Relaxed structures from a DFT study of these cases:
- an O vacancy with added F near the interface of amorphous HfO2 on amorphous SiO2 (model 2)
- an O vacancy near the interface of amorphous HfO2 on amorphous SiO2 (model 2)

They can include metastable forms and reference structures, such as a clean host or a free molecule. Learned potentials proposed many of the starting structures, and made any amorphous part.

A periodic cell (FHf40O150Si35, net moment 1 μB), relaxed in r2SCAN:
226
Lattice="11 0 0 0 11 0 0 0 24.807" pbc="T T T"
Hf 7.654 1.768 0.307
O 4.907 9.37 0.403
O 2.371 9.896 0.415
O 7.217 8.023 0.528
Hf 1.347 0.733 0.646
O 0.671 7.682 0.678
O 8.661 3.332 1.026
Hf 6.571 4.515 1.052
O 5.254 6.176 1.107
Hf 8.571 9.28 1.334
O 4.46 3.858 1.367
Hf 10.463 4.197 1.482
Hf 4.455 1.881 1.585
O 0.236 2.212 1.619
Hf 3.286 5.56 1.571
O 8.168 0.24 1.739
Hf 5.343 8.034 1.814
O 3.308 7.751 1.918
O 6.446 2.326 1.963
O 1.491 4.504 2.122
Hf 1.484 8.697 2.133
O 0.612 10.662 2.214
O 9.874 8.539 2.528
O 2.695 1.264 2.562
O 7.312 5.286 2.632
O 6.776 9.226 2.836
O 5.059 0.329 2.855
O 10.18 5.485 3.003
Hf 7.003 0.356 3.375
Hf 0.631 1.389 3.512
O 1.114 7.235 3.549
O 3.221 5.645 3.627
O 5.354 7.211 3.888
Hf 1.225 5.16 4.001
Hf 10.084 7.298 4.044
O 2.255 9.638 4.143
Hf 3.576 0.199 4.276
O 10.977 3.201 4.343
Hf 7.144 5.526 4.53
O 7.514 1.78 4.681
O 10.167 0.762 4.753
O 8.202 7.3 4.791
O 7.86 10.137 4.905
O 1.948 1.324 5.027
O 5.469 4.426 4.983
Hf 6.423 8.598 4.99
O 4.428 1.886 5.059
O 4.961 10.024 5.206
O 10.698 8.88 5.276
O 8.082 4.073 5.384
Hf 4.208 6.004 5.378
O 10.963 5.978 5.49
Hf 9.41 2.594 5.635
O 2.399 4.529 5.626
Hf 6.147 2.679 5.953
Hf 1.64 8.968 5.955
O 6.224 6.668 6.106
Hf 9.447 10.366 6.114
Hf 2.877 2.726 6.214
O 3.028 7.495 6.18
O 2.802 10.412 6.845
O 6.031 0.91 7.036
O 6.303 8.921 7.019
O 8.902 1.087 7.088
O 9.981 3.807 7.189
O 4.511 3.141 7.251
Hf 0.066 5.552 7.393
O 8.882 8.96 7.527
O 0.307 10.108 7.476
Hf 4.854 10.265 7.51
O 4.366 5.693 7.613
O 7.141 3.25 7.742
Hf 7.45 7.357 7.729
O 0.987 7.535 7.736
O 1.813 2.166 7.779
O 9.4 6.509 8.037
O 1.834 5.02 8.238
Hf 2.97 6.86 8.322
Hf 1.714 0.186 8.652
Hf 7.289 1.239 8.709
O 6.996 5.539 8.748
Hf 10.457 8.555 8.72
Hf 5.314 4.16 8.8
O 3.931 8.641 8.759
Hf 8.704 4.263 8.91
O 3.623 0.552 9.059
O 6.069 10.587 9.106
Hf 1.504 3.398 9.499
O 10.707 4.582 9.45
O 7.135 8.073 9.495
O 5.867 2.357 9.706
O 8.831 2.418 9.676
O 0.525 1.531 9.764
O 3.511 3.48 9.955
O 1.704 9.588 10.048
O 10.24 9.975 10.185
O 8.047 0.118 10.345
O 2.913 6.759 10.374
O 10.761 7.417 10.413
O 5.17 5.35 10.466
O 8.632 5.402 10.709
Hf 9.857 0.922 10.821
Hf 4.409 1.39 10.806
Hf 3.499 8.716 10.817
Hf 6.553 9.614 10.793
Hf 6.818 6.472 10.913
O 1.468 4.507 11.249
O 4.589 10.369 11.225
Hf 10.609 5.447 11.339
O 5.325 7.982 11.262
Hf 3.46 5.021 11.602
Hf 0.276 8.943 11.725
O 2.657 1.725 11.776
O 7.919 8.091 11.796
O 9.994 3.563 12.038
O 5.958 1.292 12.136
O 0.397 0.349 12.21
O 8.675 1.414 12.637
O 2.164 8.917 12.63
O 4.755 3.946 12.744
O 6.527 5.911 12.79
O 0.312 6.881 12.798
O 7.282 10.183 12.847
Si 1.649 1.154 12.911
Si 7.151 0.82 13.034
O 9.837 9.336 13.028
Si 8.95 3.013 13.114
O 7.449 3.544 13.104
Si 8.312 8.879 13.13
O 2.786 5.988 13.229
Si 6.13 4.487 13.403
O 2.522 0.164 13.861
O 1.118 2.276 13.948
Si 1.343 6.17 13.898
O 0.55 4.78 14.126
Si 2.401 9.594 14.126
O 7.921 8.188 14.511
O 6.997 1.106 14.599
O 9.661 3.021 14.562
O 3.771 8.982 14.688
Si 0.244 3.342 14.772
O 6.055 4.534 15.027
O 1.166 9.368 15.171
O 1.427 6.868 15.37
O 8.348 5.808 15.598
O 5.981 9.964 15.744
Si 8.531 7.417 15.796
Si 6.203 0.546 15.878
O 10.06 7.861 15.902
O 4.75 1.251 16.038
Si 4.69 9.021 16.004
Si 0.637 8.104 16.066
Si 7.167 4.821 16.159
O 5.209 7.542 16.334
O 0.518 3.386 16.36
O 7.765 3.438 16.726
O 2.9 2.755 17.084
O 7.699 7.83 17.13
O 7.082 0.93 17.183
O 3.846 9.579 17.258
Si 4.242 1.96 17.413
O 6.455 5.545 17.422
Si 6.266 7.134 17.497
Si 1.448 3.172 17.649
O 0.876 8.29 17.658
Si 7.045 2.45 17.771
O 5.478 2.862 17.953
O 3.914 0.867 18.556
O 0.774 2.055 18.632
O 1.703 4.488 18.578
Si 3.613 10.297 18.687
O 5.702 7.572 18.912
Si 0.83 9.087 19.081
O 2.104 10.044 19.117
O 7.814 2.481 19.17
O 9.304 4.508 19.301
O 10.559 10.083 19.262
O 4.559 9.712 19.846
O 8.23 10.984 20.064
Si 0.447 2.046 20.226
Si 2.03 4.454 20.17
Si 5.242 8.323 20.25
Si 8.334 1.559 20.381
O 0.801 8.128 20.383
O 8.981 8.463 20.441
Si 9.454 9.99 20.442
O 3.538 3.946 20.481
O 9.903 1.87 20.603
O 7.69 6.276 20.646
Si 8.925 5.224 20.734
O 1.863 5.884 20.846
F 1.249 0.885 20.921
O 0.988 3.423 20.869
O 10.27 6.037 21.021
O 4.292 7.339 21.103
O 6.525 8.653 21.16
Si 0.644 6.822 21.315
Si 7.845 7.746 21.306
O 7.406 1.916 21.649
O 5.954 4.105 21.566
Si 4.378 3.974 21.862
O 8.553 4.2 21.924
O 9.958 10.309 21.944
Si 7.201 3.39 22.304
O 4.176 2.499 22.579
O 3.96 5.305 22.72
Si 4.297 6.916 22.671
O 0.712 7.077 22.899
O 8.233 7.614 22.877
O 3.837 10.752 23.174
O 5.766 7.068 23.304
O 3.409 8.081 23.42
Si 9.901 10.801 23.478
Si 4.178 1.274 23.626
O 8.73 0.878 23.763
O 0.305 0.506 23.852
O 6.878 3.227 23.882
Si 7.211 7.046 24.005
Si 3.633 9.48 24.237
Si 0.856 6.482 24.418
O 7.582 5.607 24.548
O 9.59 9.603 24.531
O 5.467 1.22 24.654
O 10.771 5.296 24.719
O 2.321 5.853 24.699
O 3.057 1.681 24.776

A periodic cell (FHf40O150Si35, net moment 1 μB), relaxed in r2SCAN:
226
Lattice="11 0 0 0 11 0 0 0 24.807" pbc="T T T"
O 3.101 1.749 0.069
O 4.926 9.428 0.415
O 2.39 9.939 0.434
Hf 7.629 1.844 0.465
O 7.237 8.16 0.466
Hf 1.397 0.775 0.715
O 0.707 7.716 0.654
Hf 6.645 4.693 1.01
O 8.625 3.448 1.119
O 5.286 6.274 1.068
O 4.592 3.913 1.427
Hf 8.586 9.313 1.427
Hf 10.516 4.226 1.456
Hf 3.354 5.586 1.6
Hf 4.474 1.927 1.706
O 0.227 2.237 1.657
O 8.19 0.269 1.825
Hf 5.35 8.107 1.829
O 3.332 7.786 1.943
O 1.546 4.504 2.117
Hf 1.486 8.705 2.149
O 6.464 2.196 2.193
O 0.653 10.683 2.26
O 9.94 8.529 2.546
O 2.696 1.329 2.62
O 7.358 5.431 2.624
O 4.996 0.222 2.834
O 6.815 9.228 2.856
O 10.231 5.465 2.996
Hf 6.951 0.373 3.412
O 1.146 7.215 3.545
Hf 0.653 1.41 3.558
O 3.263 5.653 3.637
O 5.374 7.23 3.91
Hf 1.268 5.146 4.001
Hf 10.12 7.276 4.054
O 2.283 9.595 4.155
Hf 3.589 0.145 4.312
O 0.031 3.201 4.404
Hf 7.188 5.517 4.536
O 10.202 0.755 4.785
O 7.556 1.741 4.75
O 8.244 7.293 4.809
O 7.898 10.116 4.922
O 4.471 1.872 5.022
O 5.516 4.409 4.974
Hf 6.472 8.582 5.016
O 1.974 1.278 5.065
O 5.028 10.034 5.221
O 10.73 8.853 5.28
O 8.147 4.063 5.353
Hf 4.258 5.992 5.384
O 0.003 5.957 5.489
O 2.456 4.508 5.609
Hf 9.437 2.566 5.666
Hf 6.175 2.66 5.953
Hf 1.666 8.932 5.971
O 6.276 6.636 6.117
Hf 9.478 10.34 6.12
Hf 2.914 2.704 6.199
O 3.067 7.466 6.185
O 2.852 10.375 6.833
O 6.329 8.887 7.042
O 6.054 0.888 7.055
O 8.937 1.048 7.116
O 4.541 3.103 7.247
O 10.014 3.783 7.211
Hf 0.093 5.535 7.391
O 8.912 8.929 7.528
O 0.356 10.074 7.467
Hf 4.889 10.242 7.532
O 4.414 5.657 7.613
O 7.174 3.235 7.729
Hf 7.488 7.332 7.749
O 1.02 7.504 7.728
O 1.855 2.121 7.757
O 9.425 6.476 8.037
O 1.866 4.981 8.202
Hf 3.009 6.821 8.31
Hf 1.745 0.144 8.651
Hf 7.333 1.195 8.713
Hf 10.487 8.523 8.724
Hf 5.371 4.112 8.786
O 7.052 5.512 8.777
O 3.971 8.595 8.757
Hf 8.746 4.238 8.922
O 3.664 0.499 9.053
O 6.112 10.55 9.132
Hf 1.529 3.36 9.449
O 10.742 4.56 9.459
O 7.208 8.044 9.526
O 8.86 2.378 9.635
O 5.919 2.325 9.714
O 0.578 1.498 9.755
O 3.542 3.406 9.93
O 1.749 9.534 10.029
O 10.286 9.965 10.156
O 8.092 0.09 10.375
O 2.967 6.692 10.351
O 10.77 7.365 10.385
O 5.229 5.291 10.45
Hf 9.89 0.945 10.832
Hf 4.465 1.318 10.799
O 8.685 5.32 10.774
Hf 3.544 8.65 10.814
Hf 6.603 9.575 10.823
Hf 6.87 6.428 10.933
O 1.52 4.438 11.202
O 4.627 10.297 11.221
O 5.377 7.925 11.26
Hf 10.663 5.362 11.37
Hf 3.529 4.918 11.533
Hf 0.311 8.93 11.685
O 2.756 1.592 11.829
O 7.967 8.015 11.841
O 10.03 3.27 11.893
O 6.017 1.167 12.124
O 0.424 0.328 12.199
O 2.206 8.911 12.595
O 8.692 1.278 12.709
O 4.801 3.826 12.687
O 0.42 6.958 12.684
O 6.524 5.84 12.797
Si 1.675 1.096 12.926
O 7.305 10.075 12.927
Si 8.97 2.895 13.039
O 7.495 3.48 12.992
O 9.889 9.309 13.019
Si 7.166 0.71 13.084
O 2.858 5.894 13.145
Si 8.386 8.802 13.169
Si 6.165 4.384 13.355
O 0.397 4.797 13.64
Si 1.393 6.119 13.71
O 1.18 2.317 13.875
O 2.393 0.091 13.985
Si 2.4 9.5 14.128
O 9.686 3.038 14.485
Si 0.259 3.438 14.544
O 6.94 1.074 14.628
O 8.089 8.076 14.559
O 3.816 8.919 14.605
O 6.098 4.365 14.979
O 1.225 9.086 15.183
O 1.481 6.562 15.251
O 8.358 5.654 15.628
O 5.994 9.883 15.708
Si 6.094 0.475 15.859
O 4.59 1.097 15.932
Si 8.612 7.255 15.851
Si 4.713 8.922 15.934
O 0.68 3.849 16.04
O 10.176 7.553 16.021
Si 0.771 7.772 16.045
Si 7.147 4.691 16.157
O 5.255 7.447 16.23
O 7.666 3.319 16.833
O 2.567 2.421 16.984
O 7.721 7.685 17.143
O 6.848 0.874 17.233
O 3.844 9.445 17.184
Si 4.015 1.81 17.282
Si 1.318 3.334 17.425
O 6.394 5.441 17.381
Si 6.251 7.034 17.442
O 1.289 7.729 17.587
Si 6.753 2.398 17.796
O 5.179 2.841 17.757
O 10.463 9.226 18.084
O 0.102 2.607 18.244
O 1.913 4.466 18.439
O 3.825 0.739 18.477
Si 3.51 10.171 18.586
O 5.605 7.479 18.823
Si 0.866 8.755 18.803
O 1.961 9.929 18.902
O 7.293 2.429 19.295
O 9.552 4.403 19.535
Si 10.526 3.093 19.687
O 4.416 9.601 19.785
F 10.609 10.658 19.787
Si 2.032 4.423 20.067
O 8.059 0.035 20.249
Si 5.194 8.253 20.162
O 0.752 8.114 20.29
O 9.061 8.644 20.44
Si 8.047 1.63 20.458
O 9.626 2.015 20.465
O 7.848 6.343 20.465
O 0.834 3.443 20.587
O 3.472 3.893 20.57
O 1.816 5.868 20.706
Si 9.372 10.192 20.662
Si 9.02 5.272 20.803
O 6.529 8.617 20.977
O 4.279 7.308 21.088
Si 7.904 7.807 21.176
O 10.258 6.14 21.299
Si 0.691 6.85 21.311
O 5.914 4.227 21.663
O 7.304 2.009 21.833
Si 4.334 4.036 21.931
O 8.495 4.318 22.003
O 9.829 10.422 22.158
Si 7.155 3.517 22.424
O 4.195 2.579 22.683
O 3.89 5.378 22.746
Si 4.294 6.971 22.675
O 8.214 7.719 22.77
O 0.939 7.126 22.878
O 3.874 10.85 23.23
O 5.778 7.113 23.267
O 3.448 8.174 23.404
Si 4.219 1.356 23.724
Si 9.92 10.952 23.659
O 0.363 0.622 23.902
O 8.782 1.053 23.946
Si 7.233 7.187 23.946
O 6.855 3.357 24.012
Si 3.655 9.55 24.255
Si 0.941 6.519 24.404
O 7.655 5.768 24.52
O 10.853 5.324 24.682
O 2.392 5.894 24.745
O 9.65 9.734 24.683
O 5.507 1.303 24.754

A periodic cell (FHf40O150Si35, charge +1), relaxed in r2SCAN:
226
Lattice="11 0 0 0 11 0 0 0 24.807" pbc="T T T"
O 3.126 1.662 -0.001
Hf 7.716 1.771 0.317
O 4.96 9.371 0.431
O 2.427 9.885 0.444
O 7.246 8.034 0.487
Hf 1.406 0.727 0.665
O 0.728 7.681 0.701
O 8.712 3.339 1.047
Hf 6.643 4.511 1.095
O 5.322 6.166 1.146
Hf 8.612 9.275 1.297
O 4.537 3.84 1.428
Hf 10.528 4.201 1.472
Hf 4.515 1.86 1.615
O 0.287 2.212 1.621
Hf 3.365 5.542 1.623
O 8.229 0.23 1.719
Hf 5.402 8.033 1.834
O 6.519 2.276 2.006
O 3.37 7.751 1.954
O 1.551 4.494 2.146
Hf 1.547 8.7 2.154
O 0.653 10.659 2.226
O 9.893 8.53 2.509
O 2.743 1.253 2.577
O 7.384 5.285 2.677
O 6.831 9.226 2.838
O 5.106 0.309 2.887
O 10.242 5.491 2.988
Hf 7.061 0.376 3.357
Hf 0.665 1.392 3.521
O 1.151 7.25 3.584
O 3.257 5.662 3.662
O 5.409 7.211 3.914
Hf 1.254 5.168 4.012
Hf 10.108 7.304 4.03
O 2.291 9.64 4.147
Hf 3.612 0.198 4.297
O 0.008 3.202 4.356
Hf 7.182 5.539 4.566
O 7.554 1.787 4.692
O 10.199 0.764 4.763
O 8.242 7.309 4.829
O 7.887 10.152 4.914
O 1.982 1.328 5.035
O 5.502 4.438 5.006
Hf 6.463 8.615 5.007
O 4.463 1.898 5.061
O 4.978 10.011 5.244
O 10.72 8.885 5.267
O 8.113 4.077 5.415
Hf 4.246 6.019 5.403
O 10.968 5.974 5.489
Hf 9.443 2.595 5.645
O 2.42 4.542 5.644
Hf 1.661 8.966 5.945
Hf 6.182 2.689 5.954
O 6.253 6.681 6.143
Hf 9.476 10.366 6.117
Hf 2.91 2.738 6.209
O 3.056 7.501 6.203
O 2.826 10.414 6.84
O 6.052 0.918 7.047
O 6.346 8.941 7.043
O 8.922 1.085 7.098
O 10.02 3.797 7.216
O 4.538 3.146 7.26
Hf 0.079 5.555 7.385
O 8.923 8.952 7.545
O 0.334 10.122 7.458
Hf 4.877 10.273 7.51
O 4.39 5.699 7.635
Hf 7.48 7.367 7.746
O 1 7.535 7.732
O 1.842 2.171 7.773
O 7.162 3.265 7.752
O 9.405 6.479 8.045
O 1.849 5.029 8.239
Hf 2.979 6.857 8.326
Hf 1.722 0.207 8.62
Hf 7.322 1.243 8.7
Hf 10.502 8.566 8.732
Hf 5.344 4.159 8.808
O 7.026 5.547 8.794
O 3.941 8.648 8.777
Hf 8.73 4.287 8.919
O 3.639 0.532 9.048
O 6.1 10.599 9.125
Hf 1.521 3.411 9.49
O 10.726 4.599 9.489
O 7.144 8.072 9.518
O 5.894 2.359 9.704
O 8.836 2.424 9.654
O 0.554 1.549 9.762
O 3.531 3.478 9.963
O 1.672 9.562 10.006
O 10.262 10.037 10.173
O 8.092 0.119 10.378
O 2.93 6.756 10.385
O 10.735 7.426 10.414
O 5.192 5.342 10.485
Hf 9.876 1.024 10.848
Hf 4.434 1.375 10.774
O 8.662 5.37 10.782
Hf 3.505 8.713 10.816
Hf 6.564 9.606 10.806
Hf 6.843 6.464 10.928
O 1.496 4.5 11.248
O 4.601 10.355 11.22
O 5.328 7.975 11.281
Hf 10.634 5.424 11.39
Hf 3.483 5.013 11.603
Hf 0.258 8.985 11.725
O 2.708 1.681 11.773
O 7.932 8.08 11.815
O 10.008 3.34 11.932
O 5.981 1.262 12.106
O 0.4 0.395 12.226
O 2.161 9.004 12.616
O 8.657 1.342 12.715
O 0.353 7.048 12.734
O 4.764 3.942 12.76
O 6.536 5.91 12.813
Si 1.663 1.194 12.902
O 7.241 10.139 12.89
O 7.474 3.538 13.048
O 9.819 9.375 13.042
Si 7.123 0.775 13.058
Si 8.951 2.951 13.079
O 2.773 5.991 13.239
Si 8.312 8.866 13.153
Si 6.156 4.469 13.395
O 0.345 4.909 13.738
O 1.182 2.424 13.843
Si 1.311 6.252 13.811
O 2.444 0.217 13.947
Si 2.348 9.636 14.13
O 9.689 3.073 14.519
O 7.945 8.144 14.53
O 6.887 1.087 14.609
Si 0.257 3.504 14.569
O 3.692 8.983 14.711
O 6.108 4.465 15.02
O 1.11 9.337 15.161
O 1.313 6.812 15.344
O 8.36 5.771 15.674
Si 8.491 7.39 15.848
O 5.922 9.9 15.759
Si 6.08 0.494 15.86
O 4.585 1.124 15.986
O 10.008 7.867 16.042
Si 4.632 8.957 16.001
O 0.74 3.862 16.06
Si 0.592 8.082 16.056
Si 7.17 4.766 16.188
O 5.13 7.469 16.303
O 7.727 3.391 16.824
O 2.627 2.437 17.093
O 7.598 7.8 17.144
O 6.904 0.906 17.185
Si 4.094 1.871 17.345
O 3.805 9.487 17.306
O 6.402 5.49 17.419
Si 1.35 3.348 17.455
Si 6.175 7.069 17.483
O 0.927 8.296 17.655
Si 6.847 2.424 17.772
O 5.276 2.893 17.765
O 0.154 2.565 18.238
O 1.89 4.507 18.467
O 4.001 0.8 18.573
Si 3.684 10.254 18.706
O 5.549 7.487 18.878
O 2.03 10.094 18.994
Si 0.721 9.023 19.087
O 10.505 10.055 19.242
O 7.421 2.378 19.252
O 9.584 4.307 19.546
Si 10.575 3.01 19.691
O 4.446 9.588 19.926
Si 2.046 4.396 20.093
O 8.121 10.921 20.134
Si 5.186 8.191 20.266
Si 8.129 1.511 20.4
O 9.72 1.863 20.416
O 0.845 8.106 20.386
O 3.498 3.849 20.534
O 7.824 6.209 20.495
O 9.016 8.467 20.472
Si 9.422 10.014 20.469
F 1.948 10.974 20.472
O 0.868 3.389 20.599
Si 9.045 5.181 20.805
O 1.838 5.824 20.773
O 6.525 8.509 21.081
O 4.259 7.232 21.15
Si 7.882 7.655 21.246
O 10.274 6.098 21.258
Si 0.706 6.799 21.366
O 5.943 4.126 21.61
O 7.349 1.905 21.751
Si 4.366 3.931 21.899
O 10.012 10.385 21.916
O 8.546 4.209 21.999
Si 7.186 3.409 22.362
O 4.224 2.45 22.599
Si 4.295 6.844 22.732
O 3.909 5.244 22.757
O 8.223 7.526 22.824
O 0.918 7.094 22.924
O 3.893 10.726 23.197
O 5.784 6.952 23.317
O 3.473 8.062 23.463
Si 9.973 10.832 23.47
Si 4.243 1.241 23.659
O 0.4 0.482 23.847
O 8.835 0.939 23.775
O 6.876 3.254 23.944
Si 7.238 7.006 24.004
Si 3.686 9.465 24.269
Si 0.956 6.486 24.447
O 9.618 9.61 24.481
O 7.663 5.608 24.607
O 5.535 1.194 24.68
O 10.868 5.293 24.703
O 2.414 5.86 24.759

A periodic cell (FHf40O150Si35, charge +1), relaxed in r2SCAN:
226
Lattice="11 0 0 0 11 0 0 0 24.807" pbc="T T T"
O 3.132 1.672 0.032
O 2.443 5.812 0.017
Hf 7.718 1.746 0.291
O 4.963 9.378 0.429
O 7.279 8.06 0.489
O 2.421 9.863 0.451
Hf 1.427 0.717 0.698
O 0.743 7.595 0.828
O 8.717 3.313 1.032
Hf 6.687 4.515 1.073
O 5.363 6.165 1.159
Hf 8.68 9.281 1.265
O 4.596 3.823 1.467
Hf 10.535 4.148 1.538
Hf 4.54 1.839 1.629
O 8.265 0.214 1.701
O 0.296 2.183 1.666
Hf 3.422 5.519 1.667
Hf 5.436 8.046 1.827
O 6.553 2.201 2.015
O 3.411 7.75 1.985
O 1.584 4.466 2.192
Hf 1.597 8.693 2.195
O 0.668 10.638 2.254
O 9.888 8.527 2.537
O 2.764 1.23 2.594
O 7.431 5.243 2.682
O 5.119 0.28 2.9
O 6.843 9.227 2.851
O 10.274 5.491 3.014
Hf 7.085 0.369 3.335
Hf 0.678 1.362 3.551
O 3.281 5.67 3.689
O 1.181 7.265 3.659
O 5.459 7.186 3.915
Hf 1.276 5.176 4.033
Hf 10.12 7.298 4.042
O 2.308 9.641 4.153
Hf 3.636 0.191 4.315
O 10.997 3.18 4.359
Hf 7.201 5.534 4.563
O 7.576 1.769 4.695
O 10.221 0.742 4.802
O 8.262 7.298 4.854
O 7.908 10.143 4.92
O 5.521 4.434 5.01
Hf 6.492 8.611 5.006
O 2.004 1.324 5.051
O 4.486 1.901 5.05
O 10.725 8.873 5.284
O 4.989 9.988 5.262
O 8.12 4.064 5.423
Hf 4.282 6.024 5.418
O 10.961 5.95 5.504
Hf 9.452 2.579 5.653
O 2.429 4.537 5.657
Hf 6.207 2.685 5.945
Hf 1.671 8.947 5.934
Hf 9.483 10.343 6.14
Hf 2.933 2.738 6.206
O 6.272 6.68 6.161
O 3.072 7.493 6.207
O 2.846 10.411 6.822
O 6.063 0.911 7.046
O 6.391 8.95 7.047
O 8.923 1.064 7.12
O 10.031 3.765 7.233
O 4.559 3.132 7.255
Hf 0.077 5.529 7.39
O 0.353 10.122 7.44
Hf 4.898 10.262 7.504
O 4.4 5.683 7.627
O 8.969 8.931 7.595
O 1.008 7.509 7.727
O 1.849 2.168 7.764
O 7.181 3.252 7.751
Hf 7.503 7.363 7.759
O 9.406 6.432 8.06
O 1.853 5.01 8.244
Hf 2.98 6.828 8.317
Hf 1.731 0.218 8.573
Hf 7.341 1.231 8.691
Hf 5.357 4.143 8.802
O 7.036 5.531 8.808
O 3.927 8.643 8.757
Hf 10.573 8.562 8.762
Hf 8.736 4.28 8.928
O 3.64 0.512 9.046
O 6.121 10.6 9.135
Hf 1.529 3.397 9.494
O 10.731 4.58 9.508
O 7.1 8.055 9.518
O 5.898 2.348 9.688
O 8.828 2.413 9.673
O 0.562 1.536 9.759
O 3.539 3.455 9.947
O 1.583 9.503 9.915
O 10.278 10.049 10.21
O 8.163 0.064 10.371
O 2.927 6.735 10.368
O 10.71 7.418 10.446
O 5.182 5.338 10.466
Hf 4.436 1.371 10.762
O 8.666 5.344 10.809
Hf 3.503 8.688 10.792
Hf 6.543 9.594 10.82
Hf 9.902 1.057 10.878
Hf 6.839 6.437 10.928
O 4.58 10.343 11.204
O 1.506 4.479 11.251
O 5.304 7.963 11.285
Hf 10.642 5.397 11.406
Hf 3.498 4.978 11.596
O 2.706 1.688 11.761
O 7.893 8.062 11.801
Hf 0.245 8.955 11.786
O 10.023 3.267 11.935
O 6.042 1.204 12.018
O 0.422 0.371 12.244
O 2.213 8.999 12.518
O 8.663 1.301 12.749
O 4.782 3.855 12.704
O 0.396 7.012 12.734
O 6.496 5.86 12.8
Si 1.689 1.181 12.911
O 7.217 10.115 12.899
O 7.495 3.514 13.043
O 9.769 9.325 13.039
Si 7.117 0.751 13.063
Si 8.964 2.912 13.102
O 2.807 5.942 13.233
Si 8.26 8.827 13.155
Si 6.147 4.408 13.382
O 0.371 4.87 13.739
Si 1.349 6.206 13.816
O 2.516 0.188 13.902
O 1.204 2.389 13.877
Si 2.364 9.608 14.054
O 9.708 3.047 14.531
O 7.85 8.082 14.498
O 6.801 1.112 14.581
Si 0.277 3.474 14.601
O 3.625 8.92 14.744
O 0.988 9.268 14.847
O 6.059 4.38 15.002
O 1.36 6.798 15.327
O 8.296 5.696 15.608
O 5.857 9.918 15.687
Si 8.457 7.308 15.783
O 9.989 7.742 15.84
Si 6.02 0.504 15.853
Si 0.546 8.092 15.893
O 4.551 1.169 16.03
Si 4.593 8.964 16.026
O 0.734 3.854 16.089
Si 7.118 4.709 16.174
O 5.132 7.484 16.311
O 7.71 3.357 16.825
O 7.628 7.739 17.109
F 0.853 0.064 17.16
O 6.898 0.868 17.158
O 2.672 2.567 17.183
O 3.811 9.512 17.325
Si 4.091 1.885 17.423
O 6.36 5.466 17.386
O 0.837 8.541 17.414
Si 1.35 3.411 17.513
Si 6.185 7.054 17.466
Si 6.871 2.368 17.792
O 5.314 2.86 17.852
O 0.171 2.619 18.314
Si 0.78 9.926 18.266
O 1.824 4.627 18.498
O 3.958 0.801 18.613
Si 3.614 10.242 18.76
O 5.624 7.482 18.884
O 10.482 10.252 19.139
O 7.508 2.292 19.243
O 2.08 10.05 19.197
O 9.56 4.342 19.585
Si 10.573 3.068 19.756
O 4.548 9.63 19.908
Si 1.995 4.545 20.12
Si 5.259 8.236 20.244
O 8.221 10.886 20.253
Si 8.173 1.477 20.453
O 9.746 1.917 20.515
O 7.865 6.246 20.535
O 9.129 8.478 20.477
Si 9.597 10.027 20.462
O 3.441 3.965 20.554
O 0.454 8.186 20.646
O 0.849 3.515 20.659
O 1.792 5.985 20.806
Si 9.025 5.165 20.873
O 4.346 7.271 21.146
O 6.613 8.555 21.055
Si 7.954 7.697 21.256
O 10.25 5.968 21.5
Si 0.598 6.832 21.512
O 5.899 4.114 21.608
O 7.302 1.88 21.756
Si 4.32 3.971 21.908
O 10.171 10.403 21.917
O 8.48 4.175 22.02
Si 7.127 3.38 22.36
O 4.164 2.486 22.612
Si 4.333 6.883 22.718
O 3.916 5.294 22.779
O 8.265 7.589 22.842
O 0.91 7.061 23.07
O 3.867 10.747 23.208
O 5.817 6.989 23.324
O 3.484 8.069 23.463
Si 10.039 10.841 23.462
Si 4.222 1.265 23.661
O 8.829 0.879 23.759
O 0.418 0.567 23.879
O 6.851 3.254 23.956
Si 7.272 7.037 24.001
Si 3.686 9.472 24.267
O 9.738 9.604 24.483
O 7.694 5.633 24.601
Si 0.971 6.42 24.553
O 5.529 1.199 24.667
O 10.892 5.219 24.776
